We ran HSE06-D3(BJ)//r2SCAN+rVV10 with a CCSD(T) cluster correction on the etch step (*Si)2(*SiH)SiH + NF2(g) → (*Si)2(*SiH)Si• + NHF2(g) (NF2• taking H) on dimerized Si(100)-(2×1) with one terminal Si-H bond per dimer atom (periodic slab with a lateral area of 1.18 nm²) (remark: not checked against measurements) and found that its adsorption energy E_ads before reaction (negative = exothermic) is -0.10 eV, its relative energy of the separated products (separated reactants = 0) is 0.13 eV, its final-state energy relative to the separated reactants (products still adsorbed) is -0.01 eV and its E_des of the gaseous product is 0.14 eV.

When CH2C(CH2)CH2O on the (10-11) surface of ruthenium is calculated with rev-vdW-DF2, the Bader net charge Q_ads is -0.89 e, the change in work function due to adsorption of one adsorbate per 0.93 nm² is -0.89 eV and the top harmonic vibrational frequency of the adsorbed species is 3047 cm-1.

We ran unimolecular rate theory on r2SCAN-D4//PBE0-D3(BJ) on gaseous Al(C2H5)2Br (partial pressure 10 Pa in 100 Pa of N2) (remark: the same calculation in ωB97M-V missed its lab check on main-group rates) and found that its lg(k/s⁻¹) at 100 °C, total for one-step unimolecular decomposition is -4.5, its lg(k/s⁻¹) at 200 °C, total for one-step unimolecular decomposition is -0.8, its lg(k/s⁻¹) at 300 °C, total for one-step unimolecular decomposition is 1.6, its lg(k/s⁻¹) at 400 °C, total for one-step unimolecular decomposition is 3.4 and its temperature giving a total first-order rate constant of 0.01 s⁻¹ for one-step unimolecular decomposition is 165 °C.

We ran rev-vdW-DF2 on the reaction Ti(N(CH3)2)Cl* → Ti(N(CH3)2)* + Cl* on Si-terminated C49-TiSi2(021) (axes a < c < b) (remark: this method missed its lab check) and found that its forward activation barrier from the adsorbed reactant is 0.81 eV.

We ran r2SCAN on an O atom (bonded to 2 In and 1 Zn; to 2 In and 2 Zn without the defect; 1.64 Å from the defect) at interstitial H (charge -1; as a hydroxyl; nearest metals In at 2.5 Å, In at 2.6 Å, Zn at 2.6 Å, Zn at 2.8 Å and In at 2.9 Å) in amorphous In-Ga-Zn oxide (In:Ga:Zn = 1:1:2) (remark: such values missed their lab check; a learned potential made the glass; metals trap two of the electrons, and in HSE06 such forms are almost never as stable as charge +1) and found that its ¹⁷O NMR quadrupolar coupling parameter C_Q is -3.38 MHz and its quadrupole asymmetry parameter η is 0.51.

We ran r2SCAN+rVV10 on the tetragonal P42/nmc phase of ZrO2 with La (6.25% of cation sites) and Si (3.12% of cation sites), charge-balanced by vacancies on 1.56% of the O sublattice (no applied stress, one SQS realization with cell contents Zr29La2SiO63) and found that its density is 6.035 g/cm^3 and its effective polar vibrational mode frequency is 242 cm-1.

We ran harmonic transition-state theory on RPBE//rev-vdW-DF2 on the Cl-transfer step from adsorbed BHCl2 to the Mo(321) surface, BHCl2* → BHCl* + Cl* and found that its log₁₀ of the forward rate constant k_f (s⁻¹) at 200 °C is 12.3, its log₁₀ of the forward rate constant k_f (s⁻¹) at 300 °C is 12.5, its log₁₀ of the forward rate constant k_f (s⁻¹) at 400 °C is 12.5, its log₁₀(k_−1/s⁻¹), reverse step, per site with θ = 1 for each reacting adsorbate, T = 300 °C is -0.7 and its log10 of the reactive sticking coefficient at 300 °C is 0.0.

We ran ωB97M-V//ωB97X-D3(BJ) on SbH2Cl⁺(g) dissociating from its rearranged geometry to SbH2(g) and Cl⁺(g) (remark: not checked against measurements) and found that its D(0 K) is 7.09 eV.

When Zn on Ga's site in InGaZnO4 (space group P2/m) (Ga and Zn ordered in rows, charge +1, spin 1, about Cs symmetry, nucleus: Ga with 5 O at 1.85 to 2.15 Å, 1.93 Å from the atom with the most spin, mean of 2 alike) is calculated with HSE06, the spin density integrated over the atom's Voronoi cell is -0.010 electrons, the spin-up minus spin-down s occupation in the atom's PAW sphere is -0.004 electrons, the p contribution to the site's PAW-sphere spin magnetisation is -0.009 electrons and the d-orbital spin population in the atom's PAW sphere is -0.001 electrons.

We ran r2SCAN on HSE06 geometries on a vacancy of Si next to interstitial H in zinc-blende SiGe (space group F-43m) (an ordered alloy, charge -2, spin 1/2, about Cs symmetry, nucleus: Si with 4 Ge at 2.40 Å, 6.22 Å from the atom with the most spin, mean of 2 alike) and found that its spin density integrated over the atom's Voronoi cell is 0.009 electrons.

When the reaction AlH2(Cp)* → AlH2* + (Cp)* on Al-terminated Al3Ta(110) is calculated with r2SCAN+rVV10//rev-vdW-DF2 (remark: the same calculation in rev-vdW-DF2 missed its lab check), the forward activation barrier from the adsorbed reactant is 1.03 eV and the transition-state level on the energy profile, with the gas-phase reactant as zero is -1.71 eV.

When an O atom (in C2H6AlO3; bonded to O and C; accepting an H bond from O) of the adsorbed product of the step O-AlMe2* + O3 → O-AlMe(CH2-OOOH)* (earlier: AlMe3 monomer binds at O-H and loses Me as CH4) on silanol-terminated SiO2 (α-cristobalite, (101) face) with 4.9 single ≡Si–OH sites per nm² (adsorbed at an areal density of 0.61/nm²) is calculated with r2SCAN ΔSCF on r2SCAN+rVV10 geometries (remark: not checked against measurements; the product may have lower forms), the O 1s binding energy minus that of O bonded to O in gaseous O3 is -2.59 eV, the initial-state O 1s CLS vs O bonded to O in O3(g) is -1.00 eV and the O 1s final-state shift with respect to O bound to O in gas-phase O3 is -1.59 eV.

When the reaction Ta((CH3)3CNH)(NH3)* → Ta((CH3)3CN)(NH3)* + H* on N-terminated ε-TaN(10-11) is calculated with optB88-vdW//rev-vdW-DF2 (remark: the same calculation in rev-vdW-DF2 missed its lab check; the barrier may be too low, as DFT didn't follow the whole path), the forward activation barrier from the adsorbed reactant is 0.74 eV.

When an S atom (bonded to 2 O, and to Cu of the surface) of intact adsorbed SO2 on bare Cu(111) (coverage 1.14 per nm²) is calculated with r2SCAN ΔSCF on r2SCAN+rVV10 geometries, the S 2p3/2 XPS peak position on a Fermi-referenced binding-energy scale calibrated with one measured line is 164.00 eV.

When the gas-phase DEA channel SnH(OH)3 + e⁻ → SnH(OH)2⁻ + OH is calculated with r2SCAN-D4//ωB97X-D3(BJ) (remark: not checked against measurements), the thermochemical threshold at 0 K is 1.46 eV.

When the dissociative (e,2e) ionization of gas-phase Al(SiH3)3 to SiH3⁺ and neutral Al(SiH3)2 is calculated with B2GP-PLYP-D3(BJ)//ωB97X-D3(BJ) (remark: not checked against measurements), the thermochemical threshold at 0 K is 10.83 eV.

When a Sb dopant on a B site in cubic boron monoarsenide (space group F-43m, #216) (+1 charge state with 1 unpaired e⁻, excluding scattering by free carriers) is calculated with PBEsol (partly with r2SCAN force constants) + T-matrix and Boltzmann transport (remark: the same calculation in r2SCAN missed its lab check on dopants that give free carriers; leaves out scattering by the defect's spin or reorientation; from a small supercell, whose images affect the defect strongly), the number density of defects degrading the 300 K lattice thermal conductivity by 10% is 5.8e+17 cm^-3 and the number density of defects degrading the 300 K lattice thermal conductivity by 50% is 6.1e+18 cm^-3.

When the gas-phase dissociative ionization e⁻ + Ru(MeCp)2 → Ru(MeCp)⁺ + MeCp + 2 e⁻ is calculated with PBE0-D3(BJ)//ωB97X-D3(BJ) (remark: not checked against measurements), the thermochemical threshold at 0 K is 11.36 eV.

When (2,4-dimethylpentadienyl)(ethylcyclopentadienyl)ruthenium adsorbed on a full inhibitor layer of butanal (bound by butanal → C4H8O*; 0.9 per nm²) on amorphous Si3N4 film surface with NH2 and NH site densities of 4.3 and 4.3 nm⁻², respectively (lateral cell area: 1.16 nm²) is calculated with r2SCAN+rVV10 (remark: not checked against measurements; crowded by its periodic images; one patch of a glass that a learned potential made; the slab has a lower form), the E_ads of the molecule (negative = bound) is -1.04 eV.

We ran r2SCAN+rVV10 on 4H-SiC(0001), with one H on each top Si atom, after adsorbing 12.2 H per nm² (lateral cell area of 0.98 nm²) (remark: a rebuilt layer, which a real surface needn't reach; from a provisional projection; on the hexagonally stacked one of this polytype's two terraces) and found that its ⟨ICOHP⟩ of intact C–Si back bonds before modification (lifted surface C bearing 1 added H) is -7.02 eV and its average ICOHP of the intact C–Si back bonds after modification for a lifted surface C atom bonded to 1 added H is -7.16 eV.

We ran r2SCAN on an fcc Al bicrystal with substitutional Hg at its Σ5 (210)[001] symmetric tilt boundary (1 Hg per 0.18 nm² of GB, tension ⊥ GB, 0 K, fixed lateral cell, 32-site bicrystal, min. lateral size 4.0 Å, GB–GB distance 15 Å) and found that its mean lateral stress (at the highest normal stress, tension positive) is 4.0 GPa and its shear stress on the boundary plane (at the highest normal stress) is 0.0 GPa.

We ran r2SCAN+rVV10 on silicon-doped ZrO2 in the polar Pca2_1 phase, Si on 6.25% of cation sites ((001) layer strained biaxially by -2%, random alloy modelled by a single Zr30Si2O64 SQS, no domain walls, long axis as 1 and polarization direction as 3, fluorite taken as the nonpolar reference) (remark: not checked against measurements) and found that its elastic modulus C44 is 75 GPa, its elastic modulus C55 is 54 GPa and its elastic modulus C66 is 106 GPa.

When an O atom (bonded to 1 In, 2 Ga and 1 Zn at 1.91 to 2.28 Å) in amorphous In-Ga-Zn oxide (In:Ga:Zn = 2:1:1) (defect-free, quenched sample 2) is calculated with r2SCAN with semicore states (remark: such values missed their lab check; a learned potential made the glass; the sign means little, as η is near 1), the ¹⁷O NMR quadrupolar coupling parameter C_Q is -1.55 MHz.

We ran HSE06 on an O atom (bonded to 2 Si at 1.62 to 1.71 Å with an angle of 148°; 1.7 Å from the defect's centre; at the Si/SiO2 interface at the channel's lower face) at a Si dangling bond (backed by two Si and one O) (charge -1; at the Si/SiO2 interface at the channel's lower face) in a stack of HfO2/nitrided-SiO2 gate stack on Si(001) (remark: one small model of the interface) and found that its oxygen partial atomic charge (IAO scheme, ground state) is -0.88 e.